With HSE06, we obtain for Sc6Ir3Ni2Pd (Cmmm) a mean density of states in a window of roughly ±0.4 eV centred on EF of 0.387 states/eV per atom and a mixing energy relative to Sc2IrPd and Sc2IrNi in the P4/mmm structure of 8.232 meV/atom. With HSE06, we obtain for WAuSe4 (P2/m) a mean density of states in a window of roughly ±0.4 eV centred on EF of 0.329 states/eV per atom and a highest Gamma-point phonon wavenumber of the calculated cell of 236.7 cm⁻¹. Calculations on AlB2-type BaGa2 with r²SCAN+SOC yield a mean density of states in a window of roughly ±0.4 eV centred on EF of 0.525 states/eV per atom. Calculations on WNbTe4 (Amm2) with vdW-DF2 yield a mean density of states in a window of roughly ±0.4 eV centred on EF of 0.504 states/eV per atom. With GAM, we obtain for MgCuAl (Imma) a mean density of states in a window of roughly ±0.4 eV centred on EF of 0.266 states/eV per atom. Calculations on ordered SnS0.5Te1.5 (P-3m1) with r²SCAN+rVV10 yield a mean density of states in a window of roughly ±0.4 eV centred on EF of 0.498 states/eV per atom. With r²SCAN+SOC, we obtain for Cd5Sn3Se8 (R-3m) (+3% biaxial strain in the (0001) plane) a mean density of states in a window of roughly ±0.4 eV centred on EF of 0.139 states/eV per atom. Calculations on MgY3Si2 (P4/mmm) with MS-B86bl yield a mean density of states in a window of roughly ±0.4 eV centred on EF of 0.796 states/eV per atom. With HSE06, we obtain for Sr2Rh3Zn (R-3m) a mean density of states in a window of roughly ±0.4 eV centred on EF of 0.404 states/eV per atom. With HSEsol, we obtain for Ta5Au (P2/m) a mean density of states in a window of roughly ±0.4 eV centred on EF of 0.726 states/eV per atom. With r²SCAN+SOC, we obtain for ordered NbAs0.125P0.875 (Cmm2) (+1.6% (010) biaxial strain, out-of-plane dimension fixed) a mean density of states in a window of roughly ±0.4 eV centred on EF of 0.244 states/eV per atom, a total energy per atom referenced to zero strain of 10.65 meV/atom and an average in-plane normal stress (+ tensile, − compressive) of 6.338 GPa. With HSE06, we obtain for V9Ti2Re (Cmmm) (under biaxial strain of +1% in the (010) plane) a mean density of states in a window of roughly ±0.4 eV centred on EF of 1.018 states/eV per atom, a total energy per atom referenced to zero strain of 2.238 meV/atom and an average in-plane normal stress (+ tensile, − compressive) of 2.118 GPa. With PBEsol, we obtain for Y2Mn2FeCoGe4 (C222) a mean density of states in a window of roughly ±0.4 eV centred on EF of 0.680 states/eV per atom, a degree of spin polarisation around EF of -21.09 %, a shear modulus (VRH average) of 66.11 GPa, a Hill Young's modulus EH of 170.1 GPa, a highest Gamma-point phonon wavenumber of the calculated cell of 309.3 cm⁻¹ and a largest on-site spin moment of 2.365 Bohr magnetons. Calculations on Ta3Si2 (P4/mbm) with PBEsol yield a mean density of states in a window of roughly ±0.4 eV centred on EF of 0.526 states/eV per atom, a shear modulus (VRH average) of 125.3 GPa, a Hill Young's modulus EH of 316.6 GPa, an elastic stiffness c11 of 387.7 GPa, an elastic stiffness c12 of 144.5 GPa and an elastic stiffness c13 of 158.9 GPa. With WC, we obtain for Ag5PdSn2 (I4/mmm) a mean density of states in a window of roughly ±0.4 eV centred on EF of 0.360 states/eV per atom. Calculations on Hf2ZrTi3N6 (C2/m) (at 9 GPa) with r²SCAN+rVV10 yield a mean density of states in a window of roughly ±0.4 eV centred on EF of 0.365 states/eV per atom.